First-principles data

Ba3Pt [Pnma] (element: Pt) was studied in r2SCAN, where its average Pt 4f7/2 screening shift equals 0.79 eV.